DFT results

step AlH3I* + Cu* -> AlH2I* + CuH* over Al/Cu-terminated θ CuAl2(101) | rev-vdW-DF2 (remark: this method missed its lab check) | activation energy relative to the separately adsorbed reactants: 0.39 eV
monolayer of PbS isostructural with SnS, after relaxation of an initially polar structure | HSE06 on r²SCAN+rVV10 geometries (remark: not checked against measurements; it has no polar well) | computed band gap Eg: 2.37 eV
bare TiN(100), ordered monolayer of the phosphonic acid C18H39O3P (R-PO(OH)2 → RPO3H* + ½ H2, R = octadecyl), 3.2 molecules per nm², 2 per cell | rev-vdW-DF2 (remark: this kind of calculation missed its lab check) | z_max(molecules) − z_max(uncoated surface), excluding H atoms: 16.3 angstrom
GaN (wurtzite), In content 8.33% of cation sites, film orientation (0001), 0% biaxial strain, single quasi-random Ga44In4N48 supercell, lowest unconstrained path located for switching 48 formula units | r²SCAN+rVV10 (remark: not checked against measurements) | energy barrier for polarization reversal: 119.7 meV per formula unit
α-cristobalite SiO2(101) with 4.9 single silanols per nm², gain peak (mostly the symmetric C-H stretch of CH3 bonded to Hf) in the infrared difference spectrum (after less before, reacting groups only, field normal to the surface, 20 cm-1 line width) of the step O-H* + Hf(MeCp)2Me(OMe) → O-Hf(MeCp)2Me* + MeOH, 1.6 nm² cell | r²SCAN+rVV10 (remark: not checked against measurements; the product may have lower forms) | IR intensity increase ΔI per cell, as one line of the same peak height: 3.8 km/mol
amorphous InGaZnO4 (a-InGaZnO4), O atom (bonded to 1 Ga and 3 Zn; 3.40 Å from the defect) at an O vacancy holding one H (charge -1; as H on metal; the missing O was bonded to 3 In and 1 Zn; nearest metals In at 2.1 Å, In at 2.1 Å, In at 2.4 Å, Zn at 2.4 Å and Zn at 3.0 Å) | r2SCAN (remark: such values missed their lab check; a learned potential made the glass; it may ionize in a larger cell; metals trap two of the electrons, and in HSE06 such forms are almost never as stable as charge +1) | C_Q(¹⁷O): -2.07 MHz | electric field gradient asymmetry parameter: 0.89
the reaction ScBr3* → ScBr2* + Br* on Al/Sc-terminated Al3Sc(111) precovered with 10.3 Sc per nm², 1.16 nm² cell | harmonic transition-state theory on optB88-vdW//rev-vdW-DF2 (remark: the same calculation in rev-vdW-DF2 missed its lab check on clean surfaces' barriers; may be too fast, as any rise to the separated fragments isn't counted) | log10 of the reaction probability per incident gas molecule at 300 °C: 0.0
interstitially incorporated Ga in amorphous Y2O3, defect charge +3, EF at mid-gap, mean over cells (lowest-energy site in each) | DD-PBE0 on r²SCAN geometries (remark: not checked against measurements; a learned potential made the glass) | E_sol (ref. free Ga atom): -4.49 eV
β-Si3N4(0001) with 6.0 NH2 and 6.0 NH per nm², N atom (in NH; bonded to H, and to N of the surface; accepting an H bond from N) of reacted atomic N (turned into NH (with H from the slab, on N)), coverage 0.67 per nm² | PBEsol ΔSCF on r²SCAN+rVV10 geometries (remark: not checked against measurements; other products may be lower; less sure, as electrons probably drifted into a level that the hole pulls down; about the mean of a spin-split line) | shift in N 1s core ionisation energy relative to nitrogen attached to 3 H in NH3 gas: -3.05 eV
uncoated RuAl(110) substrate, ordered monolayer of the carboxylic acid C13H23F3O2 (R-COOH → RCOO* + ½ H2, R = 12,12,12-trifluorododecyl), grafting density 3.19 molecules/nm², 2 per simulation cell | r²SCAN+rVV10 on rev-vdW-DF2 geometries (remark: this kind of calculation missed its lab check; r2SCAN+rVV10's magnetism here may be an artefact; such changes were mostly too negative) | change in work function after coating (Δφ): -0.45 eV
non-crystalline Ga2O3, one triplet O2 molecule, at one cell's bottleneck, in a ring of 5 Ga and 5 O atoms, centred 1.66 Å from the nearest atom of the undisturbed glass, closest contact O to Ga 2.28 Å | r²SCAN+rVV10 (remark: a learned potential made the glass; bonds of the glass change; the search can miss sites where the gas takes an electron or reacts; a lower path may be missing) | jump length across the barrier: 2.3 angstrom | maximum displacement of any glass atom between the initial and final states of the hop: 1.1 angstrom
the gas-phase abstraction SnCl2 + GeH3 → SnCl + GeH3Cl | r²SCAN-D4//ωB97X-D3(BJ) (remark: the same calculation in ωB97M-V missed its lab check on activation energies; the saddle lies below the separated products) | activation enthalpy ΔH‡ at 298 K for the doublet pathway from isolated reactants: -17.7 kJ/mol